Computed values

Compound  Symmetry  Functional  Remark  Energy relative to the composition-weighted average of LuSi2NbO8 and LuSi2TaO8 in their I-4m2 forms [meV/atom]
ordered LuSi2Ta0.5Nb0.5O8  No. 115  PW91  doubtful: it includes the strain energy of another functional's geometry  -0.002